DFT results

When Cu2Cr3TaS8 (P2/m) is calculated with PBEsol (remark: not the ground state), the DOS within ~0.4 eV of E$_{F}$ is 0.335 states/eV per atom, the spin polarization around the Fermi energy is 31.21 % and the highest spin magnetic moment among all atomic sites is 2.598 μB.